DFT results

| Crystal | Symmetry | Case | Method | Remark | Result |
|---|---|---|---|---|---|
| C$_{9}$H$_{5}$F$_{3}$MoO$_{3}$ | P1, triclinic | external pressure of 4 GPa | HSE06+D3(BJ) | - | calculated minimum direct energy gap 4.242 eV |
| La3Zn2Hg4 | C2/m | - | vdW-DF3-opt1 | - | DOS within ~0.2 eV of E$_{F}$ 0.740 states/eV per atom |
| Mn$_{2}$CoGe | P4/mmm, tetragonal | biaxial ε$_{∥}$ = +1.5%, (001) plane | PBEsol | doubtful | spin-orbit-induced magnetic anisotropy energy (positive for an easy axis) 0.108 meV per atom; uniaxial magnetocrystalline anisotropy constant K$_{u}$ (positive for easy axis) 1.471 MJ/m³ |
| La$_{2}$ZnPtO$_{6}$ | C2/m, monoclinic | - | r2SCAN | doubtful | electron effective mass m* 1.29 m₀ |
| Zn2GeSiN4 | I-4 | - | r2SCAN | - | lattice constant a 4.500 angstrom; unit cell dimension c 8.520 angstrom; density 5.534 g cm⁻³; ⟨d$_{NN}$⟩ 1.836 angstrom |
| GaSbSe | Cm, monoclinic | external pressure of 1 GPa | DD-RSH-CAM | - | calculated minimum direct energy gap 2.226 eV |
| Pd$_{7}$Al | P$\bar{1}$, triclinic | - | PBEsol | - | lowest zone-center optical phonon frequency (negative if imaginary) 92.29 cm⁻¹ |
| Zr2CoNi | Amm2 | - | PET-OMat-S (machine-learned potential) | - | ΔH$_{f}$ -0.42 eV per atom |
| HfPdFeGa | F$\bar{4}$3m, cubic | - | optB88-vdW | not the ground state | magnetic moment 0.24 Bohr magnetons per atom |
| ordered In$_{2}$Se$_{0.5}$S$_{0.5}$ | R$\bar{3}$m, rhombohedral | external pressure of 4 GPa | AM05 | - | DOS within ~0.4 eV of E$_{F}$ 0.353 states/eV per atom |
| Ta$_{5}$C$_{3}$P$_{2}$ | R$\bar{3}$m, rhombohedral | - | PET-OMAD-S (machine-learned potential) | - | VRH shear modulus G 124.3 GPa; Young's modulus E in the Hill approximation 319.3 GPa; elastic constant C$_{11}$ 369.3 GPa; elastic constant C$_{12}$ 137.2 GPa; elastic constant C$_{13}$ 215.4 GPa; elastic constant C$_{33}$ 354.0 GPa |
| ordered Mg$_{0.5}$Hg$_{0.5}$S$_{0.25}$Se$_{0.75}$ | R3m, rhombohedral | -1.5% [1$\bar{1}$00] uniaxial strain | r2SCAN | - | V/N 26.8 A^3/atom |
| NaAg2AlCl6 | R3 | - | ωB97X | - | calculated minimum direct energy gap 9.360 eV |
| Sc$_{2}$Bi$_{2}$Sb$_{2}$Te$_{9}$ | Cm, monoclinic | - | r²SCAN+D3(BJ) | - | directional harmonic mean hole mass ⟨1/m$_{h}$*⟩⁻¹ 0.264 m₀ |
| Ca$_{5}$Pt$_{4}$ | C2/m, monoclinic | biaxial ε$_{∥}$ = +0.75%, (001) plane | r²SCAN-L | - | calculated E$_{g}$ 0.00 eV |
| InGa$_{4}$AlP$_{6}$ | Pmm2, orthorhombic | - | GFN1-xTB (tight binding) | without LO-TO splitting | highest Γ-point phonon frequency 396 cm⁻¹ |
| ordered Mg$_{0.25}$Hg$_{0.75}$Se$_{0.5}$Te$_{0.5}$ | Cmm2, orthorhombic | at the lattice parameters of MgCd$_{3}$Se$_{2}$Te$_{2}$ | r2SCAN | - | threshold energy for strong absorption (10 per micrometer) 1.804 eV; reflectance (589 nm) 33.57 %; refractive index at a wavelength of 589 nm 3.382; refractive index at a wavelength of 193 nm 2.099; k at 193 nm 1.917 |
| AuAsS$_{4}$ | C2/c, monoclinic | - | LDA | doubtful: it includes the strain energy of another functional's geometry | ΔH$_{f}$ 0.08 eV per atom |
| ordered Mg$_{0.25}$Zn$_{0.75}$S | P3m1, trigonal | - | vdW-DF-cx | - | V/N 20.9 A^3/atom |
| CaTiBr$_{6}$ | R$\bar{3}$, rhombohedral | - | SevenNet-l3i5 (machine-learned potential) | - | V/N 31.6 A^3/atom |
| VFe$_{8}$ | I4/mmm, tetragonal | - | PBEsol | doubtful | lattice constant a 8.362 angstrom; unit cell dimension c 2.841 angstrom; density 8.320 g cm⁻³; ⟨d$_{NN}$⟩ 2.424 angstrom; shortest center-to-vertex distance in the V coordination polyhedron 2.432 angstrom; longest V–X distance (X = first-shell neighbor) 2.432 angstrom |
| ordered Y$_{2}$Sn$_{0.5}$Ge$_{0.5}$Se | P2/m, monoclinic | - | LDA | - | calculated E$_{g}$ 0.00 eV |
| BaScCoO$_{6}$ | P312, trigonal | at the lattice parameters of BaScIrO$_{6}$ | LDA | - | magnetic moment 0.44 Bohr magnetons per atom |
| Pb$_{3}$Mg$_{2}$Se$_{5}$ | R$\bar{3}$m, rhombohedral | biaxial ε$_{∥}$ = -1%, (11$\bar{2}$0) plane | HSE06 | - | V/N 25.4 A^3/atom |
| Cr3FeS4 | I-42m | - | PBEsol+DMFT | - | largest long-lived d-shell local moment in the paramagnetic state 3.491 μ_B; maximum equal-time d-shell moment 3.737 μ_B |
| Mg2CdZn4O7 | R3m | - | r2SCAN | - | ΔH$_{f}$ -1.92 eV per atom |
| Pt$_{5}$Al | P4/mmm, tetragonal | - | HSE06 | - | calculated E$_{g}$ 0.00 eV |
| Ti$_{4}$RuAlC$_{2}$ | P$\bar{6}$m2, hexagonal | - | PBEsol | - | calculated E$_{g}$ 0.00 eV |
| Sc$_{4}$ZrZn$_{5}$ | P4/mmm, tetragonal | - | HSE06 | - | ΔH$_{f}$ -0.38 eV per atom |
| La$_{2}$ZrO$_{2}$ | I4/mmm, tetragonal | - | HSE06 | - | DOS within ~0.2 eV of E$_{F}$ 0.843 states/eV per atom |
| HfZr$_{3}$SnO$_{10}$ | R3m, rhombohedral | - | PBEsol | - | V/N 10.8 A^3/atom |
| USbBi | P4/nmm, tetragonal | - | LDA+SOC | - | magnetic moment 0.00 Bohr magnetons per atom |